Task: estimate the r2SCAN0 result for In2GaN3 [P3m1] (on the lattice of In2AlN3).
Answer: calculated electronic band gap 2.1 eV

Task: estimate the evGW@r2SCAN result for C10H12N2 [Cc] (at 0.5 GPa).
Answer: calculated minimum vertical band gap 5.656 eV

Task: estimate the hybrid DFT (HSE06) result for PbMgS2 [I-42d].
Answer: calculated electronic band gap 1.8 eV

Task: estimate the DFT-LDA result for LaAuZnBi2 [P3m1] (remark: doubtful: it includes the strain energy of another functional's geometry).
Answer: E_form -0.4 eV atom⁻¹

Q: What does DFT (r2SCAN) give for AuCuZn2 [Pmmn]?
A: The calculated electronic band gap is 0.0 eV.

Q: What does DFT (r2SCAN) give for TaRuFeIn [F-43m] (remark: doubtful: the gap is so narrow that the bands may be crossed or inverted)?
A: The calculated minimum vertical band gap is 0.142 eV.

Q: What does PBEsol+SOC give for Fe4Pt [I4/m] (spins up-up-down)?
A: The net magnetic moment μ is 0.4 μB/atom.

Q: What does PBEsol+SOC give for MnZn [P4/mmm] (spins up-up-down)?
A: The density of electronic states g(E) within roughly 0.4 eV on either side of the Fermi level is 1.003 states/eV per atom, the highest spin moment of any atom is 2.966 μB, the largest absolute orbital contribution to an atom's magnetic moment is 0.015 μB and the energy relative to the ferromagnetically initialized state is 115.5 meV per Mn atom.
In the lab, Mn0.50Zn0.50 (alloy, β1, CsCl type, Pm-3m) shows an ordered moment of 3.4 μB (for Mn, canted, total Mn moment, neutron diffraction).